Simulation summary

Task: estimate the RPBE ΔSCF on r2SCAN+rVV10 geometries result for a surface Rh atom (bonded to 9 Rh, and to S of the adsorbate; 0.1 Å above the adsorbate-free surface's top heavy atom; one of 3 alike) beside adsorbed atomic S on bare Rh(111) surface (coverage 1.01 per nm²).
Answer: Rh 3d5/2 binding energy (referenced to the Fermi level, calibrated to one measured line) 307.06 eV and rhodium 3d5/2 core-electron binding energy shift (ΔCEBE) from the same level in the substrate -0.16 eV